Formula & Space group & Method & Result \\
\hline
AuPd₇Te₂ & I4/mmm & r²SCAN & total DOS at the Fermi energy calculated with SOC 0.63 per eV per atom \\
Au₂Br₆Ru & C2/c & r²SCAN+rVV10 & total DOS at the Fermi energy calculated with SOC 0.25 per eV per atom \\
SrMg2PtGe & I4mm & r²SCAN & total DOS at the Fermi energy calculated with SOC 0.39 per eV per atom \\
Hf₃Ti & Imm2 & r²SCAN & total DOS at the Fermi energy calculated with SOC 0.75 per eV per atom; cohesive energy E_c including the spin-orbit interaction 5.65 eV per atom \\
WCo & R-3m & r²SCAN & total DOS at the Fermi energy calculated with SOC 0.74 per eV per atom; cohesive energy E_c including the spin-orbit interaction 6.01 eV per atom \\
GaHfV & I4/mmm & r²SCAN & total DOS at the Fermi energy calculated with SOC 0.42 per eV per atom \\
ScPt5 & C2/m & r²SCAN & total DOS at the Fermi energy calculated with SOC 0.79 per eV per atom; cohesive energy E_c including the spin-orbit interaction 5.64 eV per atom \\
AgPuRuO6 & C2/c & r²SCAN & total DOS at the Fermi energy calculated with SOC 0.13 per eV per atom \\
Au₂Ba₃Sr₂ & C2/m & r²SCAN & total DOS at the Fermi energy calculated with SOC 0.75 per eV per atom \\
AmCe₅P₆ & C2/m & r²SCAN+rVV10 & total DOS at the Fermi energy calculated with SOC 1.78 per eV per atom \\
Ca₂GeIr₂ & C2/c & r²SCAN & total DOS at the Fermi energy calculated with SOC 0.17 per eV per atom \\
AsTe & P3̄m1 & r²SCAN+rVV10 & total DOS at the Fermi energy calculated with SOC 0.03 per eV per atom \\
IrO₄Rh & Cmmm & r²SCAN & total DOS at the Fermi energy calculated with SOC 0.40 per eV per atom; cohesive energy E_c including the spin-orbit interaction 4.84 eV per atom \\
C₃Hf₄Nb₂P₃ & C2/c & r²SCAN & total DOS at the Fermi energy calculated with SOC 0.27 per eV per atom; cohesive energy E_c including the spin-orbit interaction 6.95 eV per atom \\
Ba5AlAt5 & C2/m & r²SCAN+rVV10 & total DOS at the Fermi energy calculated with SOC 0.19 per eV per atom \\
AuGe₄Pd₃Y₂ & P4̄m2 & r²SCAN & total DOS at the Fermi energy calculated with SOC 0.37 per eV per atom \\